Computed values

With Stillinger-Weber (force field), we obtain for CdHgSeTe (#160) (remark: without LO-TO splitting) a top optical phonon of 240 cm-1.
With SevenNet-0 (machine-learned potential), we obtain for the Mn-Fe-Pt-Ni compound MnFePtNi$_{5}$ (#71) (remark: without LO-TO splitting) a top optical phonon of 268 cm-1.
With LDA, we obtain for iridium hafnium niobium oxide (IrHf$_{2}$NbO$_{8}$) (#35) (-2.4% uniaxial strain along [100]) a calculated band gap of 0.36 eV.
Calculations on Cd$_{2}$SSe (#6) (-1% uniaxial strain along [100]) with HSE06@PBE yield a calculated smallest direct gap of 1.617 eV.
With MACE-MPA-0 (machine-learned potential), we obtain for tantalum niobium phosphide (TaNb$_{7}$P$_{8}$) (#42) a bulk modulus of 197 GPa.
Calculations on the Ta-W compound Ta$_{3}$W$_{5}$ (#47) with MACE-MPA-0 (machine-learned potential) yield a volume of 16.8 Å³/atom.
Calculations on AgLaOSe (#156) (on the lattice of LaAgOTe) with PBE yield a mean distance to the nearest neighbour of 2.523 Å and a mean distance from the Se site to its 3 nearest neighbours of 2.562 Å.
With PBE, we obtain for magnesium hafnium tin oxide (Mg$_{2}$HfSnO$_{6}$) (#146) a density of 6.314 g/cm³, a mean distance to the nearest neighbour of 2.054 Å, a lattice constant a of 5.306 Å, a lattice constant c of 14.30 Å and a mean distance from the Mg site to its 3 nearest neighbours of 2.064 Å.
Calculations on NbF5 (I4/m) with PBE+rVV10L yield a calculated smallest direct gap of 4.476 eV.
Calculations on nickel copper tin phosphide (Ni$_{3}$CuSnP$_{10}$) (#160) with PBE yield a largest spin moment on one atom of 0.000 μB.
With LDA, we obtain for 2H-tantalum disulphide (#194) a density of states within about 0.2 eV of the Fermi level of 0.751 states/eV per atom.
With PBEsol, we obtain for lead molybdenum oxide (Pb$_{3}$Mo$_{2}$O$_{7}$) (#139) a lowest optical phonon at the zone centre (negative if imaginary) of -47.69 cm⁻¹.